Computed values

Task: estimate the HSE06 result for Co$_3$Sr (space group R$\bar{3}$m).
Answer: calculated E$_{gap}$ 0.0 eV